r²SCAN+D3(BJ) predicts that a freestanding sheet of ordered W0.2Mo0.8S2 [Cm] (2-layer slab) (remark: doubtful) has an ionization potential of 5.6 eV.
PET-OMat-S (machine-learned potential) predicts that Cd substituting for Ga (4-fold site) in Ga3S4 [I41/amd] (1 in 12) has a substitution energy of -0.5 eV.
DFT-HSE06 predicts that the (100) facet of BeCdSe2 [Pna21] (10.1 Å thick film) has a theoretical energy gap of 2.9 eV.
DFT-HSE06 predicts that a neutral Ge vacancy in a sheet of NbGeTe4 (36-atom cell) (remark: doubtful) has an electron work function of 4.7 eV.
MACE-MPA-0 (machine-learned potential) gives Ca6ZnGa [I4/mmm] a frequency of the lowest Γ-point optical mode (negative values denote imaginary frequencies) of 56.08 cm^-1.
vdW-DF-cx+U predicts that S at the Se position (S(Se)) in CrSeI [P21/m] (1 out of 8) has a total spin magnetic moment of the cell of 24 μB and a maximum site-projected spin moment of 3.353 μB.
DFT-PBEsol predicts that Ba3Sr [C2/m] (remark: doubtful: it relaxed to a cell whose proportions differ from the given one's by over 8%) has a mean atomic volume of 57 Å^3/atom.
mBEEF predicts that Pb at the Ga position (Pb(Ga)) in PtPdAgGa [P4mm] (1 out of 8) has an average DOS within approximately ±0.4 eV of the Fermi level of 0.277 states/eV per atom.
r²SCAN+D3(BJ) predicts that Sc2ZrPd3 [P4/mmm] has an average DOS within approximately ±0.4 eV of the Fermi level of 0.815 states/eV per atom.
DFT-PBEsol predicts that the (100) facet of U2Ir2Sn [P4/mbm] (3.8 Å thick film) has an average DOS within approximately ±0.2 eV of the Fermi level of 2.081 states/eV per atom, a spin polarization P close to the Fermi level of 55.65 % and a maximum site-projected spin moment of 1.501 μB.
DFT-PBEsol gives LiMgCdScTe4 [C2] a density of 4.372 g cm⁻³, an average distance from each atom to its closest neighbor of 2.765 Å, an average distance from Cd to its 4 nearest neighbors of 2.821 Å and an average distance from Mg to its 4 nearest neighbors of 2.793 Å.
DFT-r2SCAN predicts that BaMgAl3 [I-4m2] has an average DOS within approximately ±0.4 eV of the Fermi level of 0.336 states/eV per atom.
r²SCAN+SOC predicts that the (100) surface of Pd5Se [C2/m] (15.4 Å film) has an average DOS within approximately ±0.2 eV of the Fermi level of 0.887 states/eV per atom.
DFT-HSE06 gives a neutral Co vacancy defect (Vac(Co)) in ZrWCoSi2 [I-4m2] (25-site supercell) an average DOS within approximately ±0.4 eV of the Fermi level of 0.407 states/eV per atom, a spin polarization P close to the Fermi level of 9.81 %, a total spin magnetic moment of the cell of 9.322 μB and a maximum site-projected spin moment of 1.849 μB.
SOGGA gives a neutral Ge vacancy defect (Vac(Ge)) in Fe5Ge [P-3m1] (36-site supercell) an average DOS within approximately ±0.4 eV of the Fermi level of 0.831 states/eV per atom, a spin polarization P close to the Fermi level of -20.93 %, a total spin magnetic moment of the cell of 69.71 μB and a maximum site-projected spin moment of 2.625 μB.
DFT (LDA) predicts that I at the Te position (I(Te)) in Ag2ZnGeTe4 [I-42m] (1 out of 16) has an average DOS within approximately ±0.4 eV of the Fermi level of 0.249 states/eV per atom.